With ωB97X-D3(BJ), we obtain for the pre-reaction complex of the gas-phase protolysis MoF₅ + HCOOH → Mo(HCOO)F₄ + HF (multiplicity: doublet) a scissile Mo–F bond distance of 1.95 Å, a Mayer bond order of the reaction's scissile Mo–F bond of 0.67, a scissile H–O bond distance of 1.01 Å, a Mayer bond order of the reaction's scissile H–O bond of 0.86, a Mo-O bond distance (bond that forms during the reaction) of 2.18 Å and a Mayer bond order for the molybdenum–oxygen bond established in the course of the reaction of 0.40.